crystal & space group & method & V/N [Å³ per atom] \\
\hline
ordered MgS0.25Se0.25Te0.5 & R3m, #160 & DFT (LDA) & 28.4 \\
Ca1 Li4 N2 & R-3m, #166 & MS1 & 12.1 \\
C3 O1 V4 & Cmmm, #65 & DFT-PBEsol & 8.8 \\
Mg2SSe & R-3m & WC & 18.9 \\